amorphous In-Ga oxide (In:Ga = 1:2), In atom (with a share of the trapped electrons; neighbours O at 2.12, 2.14 and 2.16 Å; nearest metal Ga at 2.74 Å; 1.78 Å from the defect) at an O vacancy (charge 0; the missing O was bonded to 2 In and 1 Ga; nearest metals In at 1.8 Å, Ga at 1.8 Å, In at 2.5 Å, Ga at 3.6 Å and Ga at 3.6 Å) / DFT-r2SCAN (remark: not checked against measurements; a learned potential made the glass; with the core hole its sign may differ) / initial-state In 1s core-level binding energy shift relative to the In average in the defect-free film: 0.51 eV / initial-state ΔBE(In 1s) vs. the same atom without the defect: 0.38 eV
amorphous In-Zn oxide (In:Zn = 5:1), In atom (bonded to 6 O; 3.83 Å from the defect) at an O vacancy (charge +2; the missing O was bonded to 3 In and 1 Zn; nearest metals Zn at 1.3 Å, In at 2.3 Å, In at 2.4 Å, In at 2.9 Å and Zn at 3.2 Å) / DFT-r2SCAN (remark: not checked against measurements; a learned potential made the glass; includes a lasting rearrangement of the glass; without the cell's charged background, about 0.2 eV higher per unit of positive charge; with the core hole its sign may differ) / initial-state In 1s core-level binding energy shift relative to the In average in the defect-free film: 0.16 eV / initial-state ΔBE(In 1s) vs. the same atom without the defect: 0.06 eV
amorphous In-Ga-O with In:Ga = 2:1, In atom (bonded to 6 O; 3.74 Å from the defect) at an O vacancy (charge +2; the missing O was bonded to 1 In and 2 Ga; nearest metals Ga at 2.6 Å, In at 2.7 Å, In at 2.9 Å, Ga at 2.9 Å and Ga at 3.5 Å) / DFT-r2SCAN (remark: not checked against measurements; a learned potential made the glass; includes a lasting rearrangement of the glass; without the cell's charged background, about 0.2 eV higher per unit of positive charge; with the core hole its sign may differ) / initial-state In 1s core-level binding energy shift relative to the In average in the defect-free film: 0.53 eV / initial-state ΔBE(In 1s) vs. the same atom without the defect: -0.06 eV
amorphous In-Ga-Zn oxide (In:Ga:Zn = 2:1:1), In atom (bonded to 4 O; 3.95 Å from the defect) at an O vacancy holding two H (charge 0; as two H on metals; the missing O was bonded to 3 In; nearest metals In at 1.9 Å, In at 2.1 Å, In at 2.3 Å, In at 3.1 Å and Ga at 3.4 Å) / DFT-r2SCAN (remark: not checked against measurements; a learned potential made the glass; with the core hole its sign may differ) / initial-state In 1s core-level binding energy shift relative to the In average in the defect-free film: 0.32 eV / initial-state ΔBE(In 1s) vs. the same atom without the defect: 0.14 eV